When pyrite-type NiS2 in Pa-3 is calculated with PET-OMat-S (machine-learned potential), the formation energy is -0.26 eV/atom. When NiS2 (Pa-3) is measured, the formation enthalpy is -34 kcal/mol (298 K).

When monoclinic NiCo₃Ge₂ in Pm is calculated with SCAN (remark: doubtful: it includes the strain energy of another functional's geometry), the formation energy is -0.17 eV/atom.

We ran SCAN on zinc blende boron phosphide (remark: doubtful: it includes the strain energy of another functional's geometry) and found that its formation energy is -0.51 eV/atom. As measured, BP (F-43m) has a formation enthalpy of -29 kcal/mol (cubic, 295 K, from violet phosphorus).

We ran PBE+D3(BJ) on a free-standing 2D crystal of monoclinic MoW₂S₃Se₃ in Cm (1 layer) and found that its formation energy is -0.68 eV/atom.

We ran LDA on tetragonal Sc₅N₄P in I4/m (remark: doubtful: it includes the strain energy of another functional's geometry) and found that its formation energy is -2.02 eV/atom.

When rhombohedral Ga₃AlIn₄O₁₂ in R3 is calculated with MACE-MPA-0 (machine-learned potential), the formation energy is -1.95 eV/atom.

We ran r²SCAN on orthorhombic In₃PAsSb in Imm2 (remark: doubtful: it includes the strain energy of another functional's geometry) and found that its formation energy is -0.29 eV/atom.

When rhombohedral GeBi₂Te₄ in R3m is calculated with PW91 (remark: doubtful: it includes the strain energy of another functional's geometry), the formation energy is -0.19 eV/atom. Measurements on GeBi2Te4 (R-3m) find a formation enthalpy of -114 kJ/mol.

We ran GGA-PBE on orthorhombic GeSiO₄ in Pmmm (remark: doubtful: it includes the strain energy of another functional's geometry) and found that its formation energy is -2.01 eV/atom.

We ran PBE+D2 on a sheet of SnGePCl in Pmn21 (1 layer) (remark: doubtful: it includes the strain energy of another functional's geometry) and found that its formation energy is -0.32 eV/atom.

When monoclinic TiZrHf₂N₄ in P2/m is calculated with GGA-PBEsol, the formation energy is -1.94 eV/atom.

We ran r²SCAN on orthorhombic TiZr₄CN₄ in Immm and found that its formation energy is -1.79 eV/atom.

We ran LDA on trigonal MoSTe in P3̄m1 and found that its formation energy is -0.65 eV/atom.

We ran MACE-MPA-0 (machine-learned potential) on orthorhombic Pb₂GeSiO₈ in Pmmm and found that its formation energy is -1.36 eV/atom.

We ran PET-OMat-S+D3(BJ) (machine-learned potential) on InGaSSe in R3m and found that its formation energy is -0.57 eV/atom.

We ran r2SCAN+D3(BJ) on a free-standing 2D crystal of rhombohedral HgCdPCl in R3m (1 layer) (remark: doubtful: it includes the strain energy of another functional's geometry) and found that its formation energy is -0.29 eV/atom.